First-principles data

WC-type molybdenum monocarbide, +1% isotropic strain within the (0001) plane by DFT-LDA (remark: without LO-TO splitting) => top zone-centre optical mode 613 cm^-1
tetragonal SnTl2ZnP4 (#121) by SOGGA11 => E_form 0.02 eV/atom
cubic manganous oxide (MnO) (#216) by rigid-ion Morse (force field) => highest Γ-point phonon frequency of the simulation cell 511.3 cm^-1
orthorhombic Zn3Ca2SrBa6 (#35) by r2SCAN meta-GGA => distance from Ca to its farthest first-shell neighbor 3.299 Å
trigonal NbSi5C6 (#156) by rSCAN => DOS within ~0.4 eV of EF 0.212 states/eV per atom
hexagonal IrAuO2 (#194) by LAK => calculated Eg (direct) 1.659 eV
PbSi3CGe3 (Amm2) by DFT-LDA => cell volume per atom 18.6 Å3/atom
orthorhombic Pd5Pt (#65) by SevenNet-l3i5 (machine-learned potential) (remark: without LO-TO splitting) => top zone-centre optical mode 187 cm^-1
tetragonal Ni2LaAs2 (#139) by PET-MAD-S 1.6 (machine-learned potential) (remark: without LO-TO splitting) => top zone-centre optical mode 234 cm^-1
Mn2N (P63/mmc), at 6 GPa by r2SCAN meta-GGA => lattice parameter a 2.590 Å, unit cell dimension c 8.724 Å, ρ_calc 8.120 g/cm³, mean distance to the closest neighbouring atom 1.937 Å, shortest N–neighbor distance in the first coordination shell 1.937 Å, distance from N to its farthest first-shell neighbor 1.937 Å [expt.: Mn2N (phase not stated) at ambient pressure: density = 6.572 g/cm³ (X-ray density); Mn2N (ζ, hP3, P63/mmc) at ambient pressure: a = 2.83 Å]
orthorhombic Rh2IrTa3Zr6 (#65) by r2SCAN meta-GGA => DOS within ~0.4 eV of EF 0.831 states/eV per atom, highest Γ-point phonon frequency of the simulation cell 213.2 cm^-1, formation energy referenced to the P4/mmm phases of Zr2TaRh and Zr2TaIr -4.834 meV/atom
cubic Al2NiLi (#225), in the LiPtAl2 lattice by MS0 => net spin moment 0.00 μ_B/atom
rhombohedral SnRbAs (#160) by r2SCAN meta-GGA => calculated Eg (direct) 0.690 eV
MgAl2SiO6 (R-3) by r2SCAN meta-GGA => cell volume per atom 8.9 Å3/atom
AgCuSn2 (P4/mmm) by DFT-LDA => DOS within ~0.2 eV of EF 0.333 states/eV per atom, avg. Fermi velocity vF 10.15 10⁵ m/s
orthorhombic NbVN2 (#25), in the TaNbN2 lattice by WC => DOS within ~0.2 eV of EF 0.151 states/eV per atom, avg. Fermi velocity vF 2.288 10⁵ m/s